Calculated properties

Within WC, InGaPSb (P3m1) is found to have a density of states within about 0.2 eV of the Fermi level of 0.171 states/eV per atom and a mean Fermi velocity of 3.451 10⁵ m/s.
Within r2SCAN, NaCl-type HfC (-1.5% biaxial strain in the (110) plane) is found to have a density of states within about 0.2 eV of the Fermi level of 0.122 states/eV per atom, an energy relative to the unstrained cell of 10.68 meV/atom and a mean in-plane stress, positive in tension of -9.113 GPa.
Within r2SCAN, ordered Ta0.5Nb0.5Ru3 (P4/mmm) (+1.5% uniaxial strain along [100], other dimensions held) is found to have a density of states within about 0.2 eV of the Fermi level of 1.125 states/eV per atom and a uniaxial stress, positive in tension of 6.004 GPa.
TaSiC2 (P3m1) (-1.5% biaxial strain in the (0001) plane) was studied in PBEsol, where its density of states within about 0.2 eV of the Fermi level equals 0.245 states/eV per atom, its energy relative to the unstrained cell equals 7.863 meV/atom and its mean in-plane stress, positive in tension equals -6.446 GPa.
Within PBE, MgPb3 (P-6m2) is found to have a density of states within about 0.2 eV of the Fermi level of 0.491 states/eV per atom, a mean Fermi velocity of 10.69 10⁵ m/s, a shear modulus (Hill average) of 7.98 GPa, a Young's modulus (Hill average) of 22.36 GPa, an elastic constant C11 of 53.89 GPa and an elastic constant C12 of 32.07 GPa.
Within PW91, MgCuPCl (Pmm2) (+1.5% uniaxial strain along [100]) is found to have a density of states within about 0.2 eV of the Fermi level of 0.269 states/eV per atom, a mean Fermi velocity of 4.536 10⁵ m/s, an energy relative to the unstrained cell of 0.870 meV/atom and a uniaxial stress, positive in tension of 0.651 GPa.
Within r2SCAN, ordered Na0.5Li0.5Pd3 (C2/m) (-2% biaxial strain in the (001) plane) is found to have a density of states within about 0.2 eV of the Fermi level of 1.117 states/eV per atom, an energy relative to the unstrained cell of 5.778 meV/atom and a mean in-plane stress, positive in tension of -3.082 GPa.
Within LDA (VWN), L10 NiFe (+0.5% uniaxial strain along [100]) is found to have a density of states within about 0.2 eV of the Fermi level of 0.704 states/eV per atom, a mean Fermi velocity of 4.199 10⁵ m/s, a spin polarisation near the Fermi level of -21.89 % and a largest spin moment on one atom of 2.468 μB. Measurements on unstrained Fe0.5Ni0.5 (alloy, Fm-3m) find an ordered moment of 2.54 μB (single crystal, for Fe, 300 K, disordered, neutron scattering).